{"compound": "Ti2AuAl3", "space_group": "#194", "method": "r2SCAN meta-GGA", "CIELAB lightness L*": 77, "redness (a*)": 0.00, "color parameter b*": 4, "chroma (C*_ab)": 4}
{"compound": "Y6Pt2C", "space_group": "P21/c", "method": "r2SCAN meta-GGA", "electric field gradient V_zz at C [×10²¹ V/m²]": -0.39, "C quadrupolar asymmetry parameter η_Q": 0.55}
{"compound": "La3IrAs", "space_group": "#63", "method": "r2SCAN+rVV10", "total DOS at the Fermi energy calculated with SOC [per eV per atom]": 0.63}
{"compound": "TlCd2PaO6", "space_group": "#146", "method": "r2SCAN meta-GGA", "r2SCAN band gap before spin-orbit correction [eV]": 2.02}
{"compound": "YbNi4Tl", "space_group": "#216", "method": "r2SCAN meta-GGA", "electric field gradient V_zz at Yb [×10²¹ V/m²]": 0.00, "electric field gradient V_zz at Ni [×10²¹ V/m²]": -2.37, "Ni quadrupolar asymmetry parameter η_Q": 0.00, "modulus of the nickel nuclear quadrupole coupling e²Qq/h [MHz]": 9.28, "maximum nickel nuclear quadrupole resonance (NQR) frequency [MHz]": 4.64, "electric field gradient V_zz at Tl [×10²¹ V/m²]": 0.00}
{"compound": "Co3Ni2", "space_group": "P4/mmm", "method": "r2SCAN meta-GGA", "rigidity modulus [GPa]": 97.4, "Young's modulus of elasticity [GPa]": 255, "ν": 0.31, "ρ [g cm⁻³]": 9.16, "inverse volume compressibility [GPa]": 219, "universal anisotropy index (5G_V/G_R + K_V/K_R − 6)": 2.7}
{"compound": "Y2RuAg2", "space_group": "I4/mmm", "method": "r2SCAN meta-GGA", "imaginary part of the interband dielectric function at 0.5 eV": 37, "imaginary part of the interband dielectric function at 0.75 eV": 59, "imaginary part of the interband dielectric function at 1 eV": 57, "imaginary part of the interband dielectric function at 1.25 eV": 30, "imaginary part of the interband dielectric function at 1.5 eV": 19, "imaginary part of the interband dielectric function at 2 eV": 16}
{"compound": "CsSnI4", "space_group": "#63", "method": "r2SCAN+rVV10", "unscreened free-electron (Drude) plasma energy [eV]": 1.59, "minimum unscreened ħω_p over polarizations [eV]": 0.39, "lowest plasmon energy [eV]": 0.85, "interband absorption onset energy [eV]": 0.98, "transparency window width above the plasmon energy [eV]": 0.13, "absorptance averaged over the solar spectrum in the opaque limit [%]": 80}
{"compound": "Tl2TmYSe4", "space_group": "P2/m", "method": "r2SCAN+rVV10", "remark": "4f levels left out", "computed smallest direct gap [eV]": 1.53, "computed band gap in the presence of spin-orbit coupling [eV]": 1.24, "computed direct band gap with SOC [eV]": 1.47}
{"compound": "MgZrRhIr", "space_group": "#216", "method": "r2SCAN meta-GGA", "computed band gap in the presence of spin-orbit coupling [eV]": 0.00}
{"compound": "NaW2O2Br6", "space_group": "#44", "method": "r2SCAN+U+rVV10", "plasma frequency ω_p [eV]": 1.82, "square root of the mean-square Fermi velocity [×10⁵ m/s]": 5.68, "ρλ [×10⁻¹⁶ Ω m²]": 91.1, "plasma frequency along the direction where it is lowest [eV]": 0.05, "largest intraband plasma frequency [eV]": 3.15, "resistivity × MFP along the best axis [×10⁻¹⁶ Ω m²]": 30.4}
{"compound": "RbH2I3O9", "space_group": "#1", "method": "r2SCAN meta-GGA", "m_e* [m0]": 2.40}
{"compound": "SrCaPCl", "space_group": "P3m1", "method": "r2SCAN with spin–orbit coupling", "spin-splitting energy ΔE (VB) [meV]": 0.00, "CB spin splitting [meV]": 0.00}
{"compound": "Sc2HfNi4Ge4", "space_group": "#71", "method": "r2SCAN meta-GGA", "Fermi-level density of states [per eV per atom]": 0.61}
{"compound": "WCrMn2Fe2Al2", "space_group": "#115", "method": "r2SCAN meta-GGA", "atomic volume [A^3/atom]": 13.6}
{"compound": "K2DyPuO6", "space_group": "#225", "method": "HSE06 hybrid DFT", "remark": "4f levels left out", "computed smallest direct gap [eV]": 3.20}
{"compound": "Ni3Al4", "space_group": "#230", "method": "r2SCAN meta-GGA", "single-crystal elastic constant C11 [GPa]": 279, "single-crystal elastic constant C12 [GPa]": 92.2, "single-crystal elastic constant C44 [GPa]": 106}
{"compound": "C2H8Br2CdN4S2", "space_group": "Pnma", "method": "r2SCAN+rVV10", "E_f [eV per atom]": -0.40}
{"compound": "InGeSe3", "space_group": "#162", "method": "r2SCAN+rVV10 shifted to the HSE06 gap", "computed absorption edge offset above E_g [eV]": 0.68, "direct absorption onset at α = 10 μm⁻¹ [eV]": 2.60, "α_direct at λ = 589 nm [per μm]": 1.4, "limiting efficiency of a 0.5-micrometre-thick solar cell based on the direct absorption spectrum [%]": 13.5}
{"compound": "K2Mg[B6O7(OH)6]2·4H2O", "space_group": "#2", "method": "r2SCAN shifted to the HSE06 gap", "direct absorption onset at α = 1 μm⁻¹ [eV]": 8.28, "computed absorption edge offset above E_g [eV]": 0.81, "direct absorption onset at α = 10 μm⁻¹ [eV]": 9.42, "α_direct at λ = 589 nm [per μm]": 0.00, "limiting efficiency of a 0.5-micrometre-thick solar cell based on the direct absorption spectrum [%]": 0.0}
{"compound": "TiCo2Al3", "space_group": "#123", "method": "r2SCAN meta-GGA", "real relative permittivity (n² − k²) at 633 nm": 0.19, "absorptive part ε_2 of the complex permittivity for 633 nm light": 16}
{"compound": "HfCoGa", "space_group": "#189", "method": "r2SCAN meta-GGA", "remark": "metallic, and in good metals electrons carry most of the heat", "B/G ratio": 1.96, "longitudinal speed of sound [km s⁻¹]": 4.82, "transverse sound velocity [km s⁻¹]": 2.66, "mean sound speed [km s⁻¹]": 2.96, "T_D [K]": 357, "minimum lattice contribution to the thermal conductivity [W/(m·K)]": 0.92}
{"compound": "Cs4KAg3F12", "space_group": "#139", "method": "HSE06 hybrid DFT", "computed E_g [eV]": 1.66}
{"compound": "Ti4SnSb2", "space_group": "#122", "method": "r2SCAN meta-GGA", "electric field gradient V_zz at Sb [×10²¹ V/m²]": 3.33, "Sb quadrupolar asymmetry parameter η_Q": 0.86, "modulus of the antimony nuclear quadrupole coupling e²Qq/h [MHz]": 43.8, "maximum antimony nuclear quadrupole resonance (NQR) frequency [MHz]": 11.8}
{"compound": "Pd2CuBi", "space_group": "Fm-3m", "method": "r2SCAN meta-GGA", "Fermi-level density of states [per eV per atom]": 0.34}
{"compound": "Sr2Ir3Al9", "space_group": "C2/c", "method": "r2SCAN meta-GGA", "distance between the nearest iridium and aluminum atoms [Å]": 2.58, "distance between the nearest strontium and aluminum atoms [Å]": 3.09}
{"compound": "Mg2NiIr", "space_group": "#225", "method": "r2SCAN meta-GGA", "E_f [eV per atom]": -0.25}
{"compound": "Y3SbO7", "space_group": "#63", "method": "r2SCAN meta-GGA", "m_e*[100] [m0]": 0.57, "conduction-band effective mass along c [m0]": 0.61, "m_e* along b [m0]": 0.63}
{"compound": "Ti5MoGa2", "space_group": "#115", "method": "r2SCAN meta-GGA", "imaginary part of the interband dielectric function at 3 eV": 16, "imaginary part of the interband dielectric function at 5 eV": 8.8}
{"compound": "La2Pd5Zn4", "space_group": "#69", "method": "r2SCAN meta-GGA", "CIELAB lightness L*": 79, "redness (a*)": 0.00, "color parameter b*": 3, "chroma (C*_ab)": 3}
{"compound": "BaMgIn2Ge", "space_group": "#44", "method": "r2SCAN meta-GGA", "CIELAB lightness L*": 79, "redness (a*)": -4, "color parameter b*": 0.00, "chroma (C*_ab)": 4}
{"compound": "YRuRhP2", "space_group": "#119", "method": "r2SCAN meta-GGA", "remark": "metallic, and in good metals electrons carry most of the heat", "B/G ratio": 1.78, "longitudinal speed of sound [km s⁻¹]": 6.46, "transverse sound velocity [km s⁻¹]": 3.66, "mean sound speed [km s⁻¹]": 4.07, "T_D [K]": 487, "minimum lattice contribution to the thermal conductivity [W/(m·K)]": 1.2}